Calculated properties

According to r2SCAN meta-GGA, hexagonal SrPt (#194) has a magnetization M of 0.00 Bohr magnetons per atom.
At the r2SCAN meta-GGA level, rhombohedral molybdenum triboride (#166) shows a crystallographic density Dx of 6.31 g/cm³, an E_compound − E_competing phases of 36 meV per atom, an atomisation energy per atom of 6.35 eV per atom and a N(EF) of 0.27 per eV per atom.
According to phonons alone in PBEsol, at 300 K, TaWB2 (Amm2) has an electron MFP at 300 K of 8.0 nm.
At the AMSET (r2SCAN's bands fitted to HSE06's, with spin-orbit coupling) level, wurtzite-kesterite Ag2ZnSiS4 (temperature: 300, bands: hse06, carriers: holes, doping: 19) shows an AMSET thermopower at 300 K for 10¹⁹ cm⁻³ hole doping of 290 uV/K, a maximum p-type power factor at 300 K from AMSET of 5.1 μW/(cm K²) and a ZT_max (p-type, T = 300 K, κph assumed) of 0.14.
At the r2SCAN meta-GGA level, Na3La3Sn2Se8 (R3m) shows a magnetization M of 0.00 Bohr magnetons per atom.
According to a calculation of effective masses (r2SCAN on HSE06's structure, without spin-orbit coupling), trigonal LiSi(CN2)N (#156) has a direction-averaged hole mass of 3.07 m_e, a m*_DOS,e of 2.39 m_e, a lightest principal electron mass of 0.43 m_e, a largest principal value of the conduction-band effective mass tensor of 11.25 m_e, an interband spacing to the next-higher band at the electron band edge of 2.62 eV and a valence-band DOS effective mass of 7.13 m_e.
According to phonons alone in PBEsol, at 300 K, tetragonal LaNi2GeP (#107) has an electron MFP at 300 K of 6.4 nm.
At the r2SCAN meta-GGA level, rhombohedral KBa3Bi4O12 (#166) shows a crystallographic density Dx of 7.59 g/cm³, an E_compound − E_competing phases of 5 meV per atom, an atomisation energy per atom of 4.33 eV per atom and a N(EF) of 0.09 per eV per atom.
At the r2SCAN+rVV10 level, monoclinic Cs2GeSe4 (#12) (remark: without LO-TO splitting) shows a highest phonon wavenumber at q = 0 (without LO–TO splitting) of 330 cm⁻¹.
At the Boltzmann equation in PET-MAD, on a structure that the potential relaxed and DFT didn't level, monoclinic K2MgNi2O6 (#12) (temperature: 300) shows a MLIP-BTE ⟨κ_lat⟩ at 300 K of 9.61 W m⁻¹ K⁻¹, a largest principal value of the lattice thermal conductivity tensor at 300 K (machine learning interatomic potential, phonon BTE) of 13.10 W m⁻¹ K⁻¹, a κL along the lowest-κ direction at 300 K (MLIP, BTE) of 4.33 W m⁻¹ K⁻¹, a lattice thermal conductivity anisotropy ratio κ_max/κ_min at 300 K (BTE, machine-learned potential) of 3.03, an isotropic average of κl at 300 K in the absence of isotopic disorder (MLFF-based Boltzmann transport calculation) of 9.96 W m⁻¹ K⁻¹ and an avg. phonon linewidth/frequency (300 K, BTE, ML potential) of 1.2 %.
At the r2SCAN, for the best-conducting or the mean polarisation level, hexagonal SrZn2 (#194) shows a lowest plasmon energy for the most conductive or the average polarisation of 10.88 eV.
At the r2SCAN meta-GGA level, rhombohedral yttrium borate (#167) shows a magnetization M of 0.00 Bohr magnetons per atom.